Simulation summary

Formula; System; Functional; Remark; Stable charge across the gap of GaAs [e]
Ga dangling bond (backed by two As and one O) with added Cl near the interface of Al2O3 on Ga-terminated GaAs(001); 0.7 Å inside GaAs from interface 1, the cation-terminated top GaAs (001) surface capped by Al2O3; DFT-r2SCAN; "one site in one model; shallow levels aren't counted; a lower structure may be missing; the passivant also bonds to other atoms"; 0.00